Simulation summary

Formula, Symmetry, Case, Method, Remark, DOS near EF (about ±0.4 eV) [states/eV per atom]
ZrAuCu3Ni, "R3m, rhombohedral", -, DFT-PBEsol, "doubtful: the average over energy may be far from the value at the Fermi level itself, and can even change the other way", 0.498
rock-salt ScSe, Fm-3m, "La substituting for Sc, 1 in 16", r2SCAN+rVV10, -, 0.636
Ta4V3, "P6/mmm, hexagonal", "neutral Ta vacancy (15-fold site), 28 atoms/cell", TM, -, 1.121
Ge2Si5C5Sn2, R3m, "neutral Ge vacancy (site 1 of 2), 42-atom cell", DFT-PBEsol, -, 0.145